Calculated properties

1. Nb₃Ga₂S₆ [R32]: r2SCAN+rVV10 absorption of a small sphere in water (400 to 700 nm) 7.5 μm²/μm³, absorption of a small sphere in water (700 to 1350 nm) 0.95 μm²/μm³
2. IrMg₂Sc₃ [Cmmm]: r2SCAN absorption of a small sphere in water (400 to 700 nm) 21 μm²/μm³, absorption of a small sphere in water (700 to 1350 nm) 5.2 μm²/μm³
3. Al₉Sr₃Ba₂ [R-3m]: r2SCAN absorption of a small sphere in water (400 to 700 nm) 14 μm²/μm³, absorption of a small sphere in water (700 to 1350 nm) 5.3 μm²/μm³
4. Zr3CuZn2 [P4/mmm]: r2SCAN absorption of a small sphere in water (400 to 700 nm) 15 μm²/μm³, absorption of a small sphere in water (700 to 1350 nm) 5.0 μm²/μm³
5. Mo2RuPd [I4/mmm]: r2SCAN absorption of a small sphere in water (400 to 700 nm) 7.4 μm²/μm³, absorption of a small sphere in water (700 to 1350 nm) 2.9 μm²/μm³
6. Sn₄Zn₃PtSr₂ [P-4m2]: r2SCAN absorption of a small sphere in water (400 to 700 nm) 16 μm²/μm³, absorption of a small sphere in water (700 to 1350 nm) 7.1 μm²/μm³
7. SnAlPt [F-43m]: r2SCAN absorption of a small sphere in water (400 to 700 nm) 23 μm²/μm³, absorption of a small sphere in water (700 to 1350 nm) 5.9 μm²/μm³
8. ordered Zr₀.₂₅Ti₀.₇₅N [Pm-3m]: r2SCAN absorption of a small sphere in water (400 to 700 nm) 47 μm²/μm³, absorption of a small sphere in water (700 to 1350 nm) 1.4 μm²/μm³
9. SnTlPt₂ [Pmmn]: r2SCAN absorption of a small sphere in water (400 to 700 nm) 18 μm²/μm³, absorption of a small sphere in water (700 to 1350 nm) 6.3 μm²/μm³
10. SnNb₃Ti₄ [P4/mmm]: r2SCAN absorption of a small sphere in water (400 to 700 nm) 14 μm²/μm³, absorption of a small sphere in water (700 to 1350 nm) 3.9 μm²/μm³
11. PtPd₂Ge [Fmmm]: r2SCAN absorption of a small sphere in water (400 to 700 nm) 13 μm²/μm³, absorption of a small sphere in water (700 to 1350 nm) 3.4 μm²/μm³
12. In₂Pt₄Pd₃ [C2/m]: r2SCAN absorption of a small sphere in water (400 to 700 nm) 17 μm²/μm³, absorption of a small sphere in water (700 to 1350 nm) 3.9 μm²/μm³
13. SnTiAu₂ [P4/mmm]: r2SCAN absorption of a small sphere in water (400 to 700 nm) 12 μm²/μm³, absorption of a small sphere in water (700 to 1350 nm) 4.8 μm²/μm³
14. Pd₂Co [Immm]: r2SCAN absorption of a small sphere in water (400 to 700 nm) 14 μm²/μm³, absorption of a small sphere in water (700 to 1350 nm) 3.8 μm²/μm³
15. Sn₅Pt₂ [R-3m]: r2SCAN absorption of a small sphere in water (400 to 700 nm) 11 μm²/μm³, absorption of a small sphere in water (700 to 1350 nm) 3.7 μm²/μm³
16. Ga₄Pd₃ScLa₂ [P-4m2]: r2SCAN absorption of a small sphere in water (400 to 700 nm) 24 μm²/μm³, absorption of a small sphere in water (700 to 1350 nm) 4.9 μm²/μm³
17. SnZrSb [P4/nmm]: r2SCAN absorption of a small sphere in water (400 to 700 nm) 8.7 μm²/μm³, absorption of a small sphere in water (700 to 1350 nm) 5.9 μm²/μm³
18. Ru₅Nb₄Sc [P4/mmm]: r2SCAN absorption of a small sphere in water (400 to 700 nm) 7.6 μm²/μm³, absorption of a small sphere in water (700 to 1350 nm) 5.0 μm²/μm³
19. AlAg₂Sr₆ [Fmmm]: r2SCAN absorption of a small sphere in water (400 to 700 nm) 51 μm²/μm³, absorption of a small sphere in water (700 to 1350 nm) 7.6 μm²/μm³
20. IrRhHf₂Ge₂ [Pmc2₁]: r2SCAN absorption of a small sphere in water (400 to 700 nm) 12 μm²/μm³, absorption of a small sphere in water (700 to 1350 nm) 3.6 μm²/μm³
21. ordered Ta₂Ge₀.₅Si₀.₅ [P4/mcc]: r2SCAN absorption of a small sphere in water (400 to 700 nm) 11 μm²/μm³, absorption of a small sphere in water (700 to 1350 nm) 5.3 μm²/μm³
22. AuCu [Pmma]: r2SCAN absorption of a small sphere in water (400 to 700 nm) 27 μm²/μm³, absorption of a small sphere in water (700 to 1350 nm) 1.9 μm²/μm³
23. Ga₄Ag₂Sr₃ [C2/m]: r2SCAN absorption of a small sphere in water (400 to 700 nm) 35 μm²/μm³, absorption of a small sphere in water (700 to 1350 nm) 5.4 μm²/μm³
24. Ag₆Pd₆Ba [Immm]: r2SCAN absorption of a small sphere in water (400 to 700 nm) 23 μm²/μm³, absorption of a small sphere in water (700 to 1350 nm) 5.9 μm²/μm³
25. Au₂Ag₂Mg₃ [C2/m]: r2SCAN absorption of a small sphere in water (400 to 700 nm) 15 μm²/μm³, absorption of a small sphere in water (700 to 1350 nm) 1.8 μm²/μm³
26. TlPd₂Li [I4/mmm]: r2SCAN absorption of a small sphere in water (400 to 700 nm) 25 μm²/μm³, absorption of a small sphere in water (700 to 1350 nm) 4.2 μm²/μm³
27. Pd₂HfLa [R-3m]: r2SCAN absorption of a small sphere in water (400 to 700 nm) 20 μm²/μm³, absorption of a small sphere in water (700 to 1350 nm) 5.4 μm²/μm³
28. Pt2Cu5Ge [Pbam]: r2SCAN absorption of a small sphere in water (400 to 700 nm) 20 μm²/μm³, absorption of a small sphere in water (700 to 1350 nm) 3.9 μm²/μm³
29. AlGa₄Cu₃Ca₂ [P-4m2]: r2SCAN absorption of a small sphere in water (400 to 700 nm) 24 μm²/μm³, absorption of a small sphere in water (700 to 1350 nm) 4.7 μm²/μm³
30. PtIrTiMg [F-43m]: r2SCAN absorption of a small sphere in water (400 to 700 nm) 13 μm²/μm³, absorption of a small sphere in water (700 to 1350 nm) 6.6 μm²/μm³
31. Zn₄Pt₂Ni₃ [C2/m]: r2SCAN absorption of a small sphere in water (400 to 700 nm) 20 μm²/μm³, absorption of a small sphere in water (700 to 1350 nm) 4.4 μm²/μm³
32. NbV2Ir [P42/mmc]: r2SCAN absorption of a small sphere in water (400 to 700 nm) 9.7 μm²/μm³, absorption of a small sphere in water (700 to 1350 nm) 2.8 μm²/μm³